First-principles data

We ran r2SCAN+rVV10 on the etch step (*N)2(*NH)Si(CH3) + H2O(g) → (*N)2(*NH)Si(OH) + CH4(g) (H2O replacing CH3) on β-Si₃N₄(0001) surface with 6.0 NH₂ groups and 6.0 NH groups per nm² (supercell cross-section 1.50 nm²) (remark: the saddle may be that of another motion) and found that its μ⊥(TS) − μ⊥(initial surface) per cell, positive toward the vacuum is -0.75 e Å.

We ran r2SCAN+rVV10 on (Ba, Zr) co-substituted perovskite SrTiO₃ (2 Ba on Sr sites and 2 Zr on Ti sites per 8 formula units) (single quasirandom supercell relaxed to zero stress, Cc, pseudocubic axes ordered a ≤ b ≤ c) (remark: not checked against measurements; the cell is polar, so this may be a frozen ferroelectric's response; omits the quantum motion that keeps real SrTiO3 non-polar; includes local shifts around the defects) and found that its ionic polarization P_ion (nominal charges) is 18.7 μC/cm2.

When Cr hopping between interstitial positions in Ti₅Si₃ in P6₃/mcm is calculated with RPBE on r2SCAN geometries (remark: not checked against measurements; too small to resolve in some methods), the Em along [001] is 0.12 eV and the migration barrier in all three dimensions is 1.94 eV.

We ran DFT-r2SCAN on a free-standing 4.28 nm thick (010) film of TiSi2 in Cmcm (31 atomic layers, both faces Si-terminated and cut 1.99 Å above the next Ti layer) (remark: this method missed its lab check on elements' work functions) and found that its Φ is 5.22 eV.

When an O atom (bonded to 3 In; 3.08 Å from the defect) at an O vacancy (charge 0; the missing O was bonded to 2 In and 2 Zn; nearest metals In at 1.7 Å, Zn at 1.7 Å, In at 2.4 Å, Zn at 2.7 Å and Zn at 3.1 Å) in amorphous 5:1:6 indium-gallium-zinc oxide is calculated with LAK on r2SCAN geometries (remark: such values missed their lab check; a learned potential made the glass), the ¹⁷O quadrupole coupling constant (C_Q) is 4.12 MHz.

We ran ωB97M(2) with measured sublimation enthalpies and rev-vdW-DF2's formation energy of the solid on the reaction Sc(Me-amd)3(g) + 1/3 Si3H8(g) → ScSi(s) + 3 C2H4(g) + 6 HCN(g) + 35/6 H2(g) (Me-amd: N,N'-dimethylacetamidinate) (remark: the same calculation in ωB97M-V missed its lab check) and found that its enthalpy of reaction at 298 K is 11.77 eV.

When Hf(NH₃)I₄ on the mixed hafnium/nitrogen-terminated HfN (100) surface is calculated with rev-vdW-DF2, the minimum bond length from adsorbed-species hafnium to surface nitrogen is 2.27 Å, the shortest Hf(adsorbate)–Hf(surface) bond length is 3.25 Å, the minimum bond length from adsorbed-species iodine to surface hafnium is 2.94 Å, the intramolecular Hf–I bond length of the adsorbed species is 2.92 Å, the intramolecular Hf–N bond length of the adsorbed species is 2.43 Å and the intramolecular N–H bond length of the adsorbed species is 1.02 Å.

When a free-standing (0001) slab, 0.23 nm thick, of Ti in P6₃/mmc (1-atomic-layer slab) is calculated with PBEsol on rescaled r2SCAN geometries, the largest atomic moment, m_max is 1.39 Bohr magnetons and the Σμ_i over all atoms in the 1-atom cell is 1.39 Bohr magnetons.

We ran r2SCAN+rVV10 on a polar o-phase (Pca21) HfO₂ (111) film with 5 layers of metal ions and vacuum on both sides (c-axis polarization, 1 × (+O²⁻ at the positive face, −O²⁻ at the negative face) per 45 Å²) (remark: not checked against measurements; includes the effect of the field from its faces' net charge) and found that its energy change ΔE on adding charges to the faces of the bare film, per pair (negative if exothermic) is -0.005 eV.

When polar orthorhombic Hf₀.₅Zr₀.₅O₂ (space group 29) with cation-site Er at 6.25% and compensating O vacancies on 1.56% of the O sublattice (film orientation (111), biaxial strain -2%, one Hf₁₅Zr₁₅Er₂O₆₃ SQS, switching path: uniform, via tetragonal) is calculated with DFT (LDA) (remark: the same calculation in r2SCAN+rVV10 missed its lab check; real films switch at far lower fields), the intrinsic Ec from the steepest slope of the path (forward) is 8.1 MV/cm and the intrinsic coercive field from the maximum slope of the switching path, backward is 7.3 MV/cm.

When the aqueous reaction NH2OH + GeH2(OH)(GeH3) → GeH2(OH)(ONH2) + GeH4 (undissociated molecules at 1 mol/L in pure water, no explicit solvent) is calculated with r2SCAN-D4/SMD//B3LYP-D4 (remark: checked against only a few measurements), the reaction free energy at 25 °C is -10.0 kJ mol⁻¹.

When V_O in a-In-Ge-O (In:Ge = 5:1) is calculated with HSE06 (relaxed in HSE06) (remark: a learned potential made the glass; not checked against measurements), the std. dev. over sites of the lowest single-hop barrier for the vacancy to move, charge +2 is 0.31 eV.

We ran DFT-PBEsol on (Sr, Ge) co-doped layered hexagonal AlN with 4.17% Sr and 4.17% Ge on the cation sites, layers held flat (fully relaxed, single Al₄₄Sr₂Ge₂N₄₈ SQS) (remark: not checked against measurements) and found that its a-axis lattice parameter is 3.339 Å and its c-axis lattice constant is 4.226 Å.

When an O atom (bonded to 2 Ga; 3.36 Å from the defect) at an O vacancy (charge +2; the missing O was bonded to 3 Ga; nearest metals Ga at 2.3 Å, Ga at 2.3 Å, Ga at 2.5 Å, Ga at 3.1 Å and Ga at 3.1 Å) in Ga₂O₃ (amorphous) is calculated with DFT-r2SCAN (remark: such values missed their lab check; a learned potential made the glass), the ¹⁷O quadrupole coupling constant (C_Q) is 5.94 MHz and the electric field gradient asymmetry parameter is 0.61.

We ran DFT-HSE06 on N replacing O next to S replacing O (N_O–S_O) in B4 ZnO (most stable configuration of each charge state) (remark: not checked against measurements) and found that its formation energy change ΔE_form of the defect in charge state 0 for a -1.5% hydrostatic change in cell volume is 179 meV, its formation energy change ΔE_form of the defect in charge state 0 for a +1.5% hydrostatic change in cell volume is -175 meV, its ΔE_form (-2% biaxial strain, (001) plane, q = 0) is 296 meV, its ΔE_form (+2% biaxial strain, (001) plane, q = 0) is -303 meV, its ΔE_form (-1% strain, uniaxial stress ∥ [100], q = 0, most stable orientation) is 38 meV and its ΔE_form (+1% strain, uniaxial stress ∥ [100], q = 0, most stable orientation) is -50 meV.

When the aqueous oxidation of the Ge-Si bond of GeH(SiH3)2-SiH3 (a cluster model of SiGe) by H2O2 with HCl (3 further explicit waters, etchant at 1 mol/L, its parts already together, one-step oxidation) is calculated with ωB97M-V/C-PCM//B3LYP-D4 (remark: this method missed its lab check; the change with temperature is unreliable; another saddle is lower in this method; ωB97M-V's barriers for Ge and SiGe are far above those from measured etch rates), the log10(k_Eyring/s⁻¹) per bond at 80 °C with 1 mol/L pre-associated etchant is -11.1.

We ran BEEF-vdW on rev-vdW-DF2 geometries on an ordered monolayer of the phosphonic acid C10H6F17O3P (R-PO(OH)2 → RPO3H* + ½ H2, R = 1H,1H,2H,2H-perfluorodecyl) on pristine Al(111) (surface density 3.63 molecules per nm², 1 in each cell) (remark: not checked against measurements) and found that its WF of the uncoated surface is 4.29 eV.

When an F atom (in F5W; bonded to W; F-W 1.83 Å; one of 2 alike) of reacted WF6 (split into F5W (on In and O) and F (on In)) on bare (111) slab of bixbyite-phase In₂O₃ (at a coverage of 0.56/nm²) is calculated with r2SCAN+rVV10 (remark: other products may be lower), the height relative to the topmost heavy atom of the surface before adsorption is 3.4 Å.

We ran r2SCAN with a full core hole on an O atom (neighbours In at 2.08 Å (which has 6 O), In at 2.22 Å (6 O), Zn at 2.25 Å (5 O), In at 2.27 Å (6 O)) in amorphous indium-zinc oxide (5:1 In:Zn) (defect-free, melt-quenched sample 2, broadened by 1 eV, energy scale aligned to the experimental peak of ZnO) (remark: not checked against measurements; a learned potential made the glass) and found that its peak absorption cross section at the oxygen K edge (1st peak out of 5) is 0.91 Mb, its O K-edge XAS peak cross-section (peak 2 of 5) is 0.57 Mb, its O K-edge NEXAFS cross section at the 3rd of 5 maxima is 0.71 Mb, its O K-edge absorption cross section at the 4th of 5 peaks is 0.86 Mb and its O K-edge absorption cross section at the 5th of 5 peaks is 0.37 Mb.

We ran DD-PBE0 on HSE06 geometries on O replacing N next to Zr replacing Al (O_N–Zr_Al) in w-AlN (charge +1, spin 1/2, about Cs symmetry, nucleus: Al with 4 N at 1.88 to 1.90 Å, 3.28 Å from the atom with the most spin, mean of 2 alike) (remark: the isotropic part lacks core polarization) and found that its isotropic hyperfine parameter a for ²⁷Al is 3.87 MHz and its ²⁷Al anisotropic hyperfine constant b (A∥ = a + 2b) is 0.76 MHz.

We ran PBE0-D3(BJ) on r2SCAN+rVV10 geometries on one Kr atom in a-Si:H (10% H, H₁₂Si₁₀₈ cell) (at one cell's bottleneck, in a ring of 8 Si atoms, centred 1.65 Å from the nearest atom of the undisturbed glass, closest contact Kr to H 2.54 Å) (remark: not checked against measurements; a learned potential made the glass; bonds of the glass change; a lower path may be missing) and found that its gas permeation barrier, taken as the maximum insertion energy along the easiest path through the glass with respect to the free gas is 5.64 eV and its percolation barrier for diffusion through the glass, measured from the deepest site is 5.56 eV.

We ran binary-encounter-Bethe (BEB) theory on G0W0 levels//ωB97X-D3(BJ) on gaseous As(NMe2) (name: (dimethylamido)arsenic) (remark: not checked against measurements; a ground state's spin is unsure) and found that its 50 eV total electron ionisation (EI) cross-section is 12.5 Å², its 70 eV total electron ionisation (EI) cross-section is 12.9 Å², its 100 eV total electron ionisation (EI) cross-section is 12.2 Å², its 200 eV total electron ionisation (EI) cross-section is 9.39 Å², its 500 eV total electron ionisation (EI) cross-section is 5.37 Å² and its 1000 eV total electron ionisation (EI) cross-section is 3.22 Å².

We ran PBEsol on HSE06 geometries on Al on C's site next to Al on C's site in C in Fd-3m (charge +1, spin 1/2, about Cs symmetry, nucleus: Al with 6 C at 1.86 to 2.30 Å and 1 Al at 2.19 Å, part of the defect, 1.94 Å from the atom with the most spin) and found that its ²⁷Al nuclear quadrupole coupling constant (NQCC) is -13.0 MHz and its spin-up minus spin-down electron count in the atom's Voronoi cell is 0.048 electrons.

When gaseous RuF3(NH2) (name: amidotrifluororuthenium) is calculated with binary-encounter-Bethe (BEB) theory on Hartree-Fock orbitals with an ωB97M-V threshold (remark: not checked against measurements; its ionization threshold is unsure; a ground state's spin is unsure), the 15 eV total electron ionisation (EI) cross-section is 0.289 Å² and the 20 eV total electron ionisation (EI) cross-section is 1.53 Å².